DFT-r2SCAN predicts that a neutral niobium-on-tantalum antisite defect (site 2 of 2) in TaNb2CN2 [#156] (48-atom cell) has a mean outward relaxation of the nearest neighbours around the defect of 0.011 Å and a maximum displacement of a host atom from its unrelaxed position of 0.016 Å.
DFT-r2SCAN predicts that a neutral nickel-site vacancy (site 2 of 5) in WNi14Ga [#123] (32-atom cell) has a mean outward relaxation of the nearest neighbours around the defect of -0.021 Å and a maximum displacement of a host atom from its unrelaxed position of 0.042 Å.
DFT-r2SCAN gives a neutral scandium-site vacancy (11-fold site) in Sc5Sn2Sb [#140] (32-atom cell) a mean outward relaxation of the nearest neighbours around the defect of -0.040 Å and a maximum displacement of a host atom from its unrelaxed position of 0.261 Å.
DFT-r2SCAN predicts that a neutral cobalt-site vacancy in Ca2CoNi3P4 [#115] (40-atom cell) has a mean outward relaxation of the nearest neighbours around the defect of 0.082 Å and a maximum displacement of a host atom from its unrelaxed position of 0.095 Å.
DFT-r2SCAN predicts that a neutral S-on-Se antisite in Rb2Cd2SSe2 [C2/m] (28-atom cell) has a mean outward relaxation of the nearest neighbours around the defect of -0.046 Å and a maximum displacement of a host atom from its unrelaxed position of 0.070 Å.
r2SCAN+rVV10 predicts that a neutral tellurium-site vacancy (site 2 of 3) in ordered MoSe1.25Te0.75 [#6] (24-atom cell) has a mean outward relaxation of the nearest neighbours around the defect of -0.074 Å and a maximum displacement of a host atom from its unrelaxed position of 0.099 Å.
DFT-r2SCAN predicts that a neutral hafnium-on-titanium antisite defect in ordered MgHf0.5Ti0.5N2 [#10] (32-atom cell) has a mean outward relaxation of the nearest neighbours around the defect of 0.053 Å and a maximum displacement of a host atom from its unrelaxed position of 0.063 Å.
DFT-r2SCAN gives a neutral niobium-site vacancy (site 2 of 4) in TiNb15 [#221] (32-atom cell) a mean outward relaxation of the nearest neighbours around the defect of -0.161 Å and a maximum displacement of a host atom from its unrelaxed position of 0.161 Å.